Simulation summary

[DFT-r2SCAN] ZrAl₃ (I4/mmm, no. 139), D0₂₃ structure, uniaxial tension along [110], all other stresses relaxed: smallest zirconium–aluminum separation at maximum stress between atoms that were neighbours at zero strain = 2.79 Å, maximum Zr–Al bond length at peak stress (bonds as defined in the unstrained crystal) = 3.33 Å, d_min(Al–Al) at peak stress (neighbor pairs of the unstrained lattice) = 2.79 Å, max. Al-Al interatomic distance at max. stress (zero-strain neighbor list) = 3.32 Å